First-principles data

| Formula | Space group | System | Method | Largest lasting moment of a d shell in the paramagnet [μB] | Largest instantaneous moment of a d shell [μB] | Mass enhancement of the quasiparticles |
|---|---|---|---|---|---|---|
| C$_{3}$In$_{3}$Ti | P6$_{3}$/mmc, #194 | at the lattice parameters of ScIn$_{3}$C$_{3}$ | PBEsol+DMFT | 0.465 | 1.580 | 1.374 |